Simulation summary

Crystal, Space group, Theory, Remark, Result
Sc2SeS2, Immm, r²SCAN with spin–orbit coupling, -, undoped Seebeck coefficient with scattering by density of states (900 K) 86 μV/K
chalcopyrite GaCuSe2, -, HSE06 with spin–orbit coupling, -, undoped Seebeck coefficient with scattering by density of states (900 K) -723 μV/K
cubic antiperovskite Sr3SbN, -, HSE06 with spin–orbit coupling, -, undoped Seebeck coefficient with scattering by density of states (600 K) -62 μV/K; undoped Seebeck coefficient with scattering by density of states (900 K) -102 μV/K
half-Heusler NiScSb, -, r²SCAN with spin–orbit coupling, "The undoped crystal's own electrons and holes change the coefficient by 10 μV/K or more up to 10¹⁹ per cm³ at 600 K and up to 10²⁰ at 900 K, and the second set's often at heavier doping and lower temperature too. Those values hang on the gap, and on giving electrons and holes the same relaxation time. HSE06 gives these bands a gap of 0.35 eV", undoped Seebeck coefficient with scattering by density of states (300 K) 440 μV/K; undoped Seebeck coefficient with scattering by density of states (600 K) 222 μV/K; undoped Seebeck coefficient with scattering by density of states (900 K) 148 μV/K